Calculated properties

Within MS2, Nb<sub>2</sub>W<sub>5</sub> (C2/m, monoclinic) is found to have a density of states within about 0.2 eV of the Fermi level of 0.415 states/eV per atom. Cd<sub>2</sub>HgZnS<sub>4</sub> (P3m1, trigonal) (-0.8% (0001) biaxial strain) was studied in r2SCAN, where its electron effective mass equals 0.13 electron masses. Al<sub>3</sub>GaSb<sub>4</sub> (P-43m, cubic) (external pressure of 1.5 GPa) was studied in PBE, where its computed band gap equals 0.46 eV. Within PBEsol, Al is found to have a density of states within about 0.2 eV of the Fermi level of 0.391 states/eV per atom, a mean Fermi velocity of 14.95 10⁵ m/s, a shear modulus (Hill average) of 34.63 GPa, a Young's modulus (Hill average) of 91.22 GPa, an elastic constant C11 of 122.0 GPa and an elastic constant C12 of 63.51 GPa. Experimentally, Al (Fm-3m) has a shear modulus of 27 GPa (fcc), a Young's modulus of 70.6 GPa (fcc, 293 K), a C11 of 107 GPa (single crystal, 300 K) and a C12 of 62 GPa (fcc, single crystal, 298 K). Hg4Se3S (P-43m) was studied in PBEsol (remark: without LO-TO splitting), where its highest zone-center phonon equals 237 cm⁻¹. Ag<sub>2</sub>TaNbO<sub>6</sub> (C2, monoclinic) was studied in r2SCAN, where its density equals 6.113 g/cm³, its mean distance to the nearest neighbour equals 1.990 Å, its lattice constant a equals 5.424 Å, its lattice constant b equals 9.319 Å, its lattice constant c equals 6.460 Å and its β of the conventional cell equals 103.1 °. Within PBEsol, Mg2SnSiN4 (I-4) is found to have a volume of 12.2 Å³ per atom. Within PBE, CrMoN2 (Cm) (+2.4% biaxial strain in the (100) plane) (remark: doubtful: the cells may differ in a second way, such as a distortion that only some of them made, so their differences needn't come from the stated change) is found to have a density of states within about 0.4 eV of the Fermi level of 0.558 states/eV per atom. CdZn3S2Se2 (P3m1) was studied in PBE, where its bulk modulus equals 57 GPa. Cr<sub>3</sub>Si (Fm-3m, cubic) was studied in PBEsol, where its largest spin moment on one atom equals 0.688 μB, its Poisson's ratio (Hill average) equals 0.322, its longitudinal speed of sound in a polycrystal equals 7.224 km/s, its transverse speed of sound in a polycrystal equals 3.702 km/s and its elastic Debye temperature equals 551.4 K. In the lab, Cr3Si (Pm-3n) shows a Poisson's ratio of 0.286 and a Debye temperature of 439 K (film, from parallel-resistor fit to resistivity curve, Bloch-Grüneisen resistivity fit). antifluorite K<sub>2</sub>SnCl<sub>6</sub> was studied in PBEsol, where its energy relative to the P4/mnc structure equals 5.20 meV/atom. ZrIr<sub>6</sub>Ge<sub>3</sub>Si<sub>3</sub> (P-6m2, hexagonal) was studied in PBEsol, where its volume equals 15.2 Å³ per atom.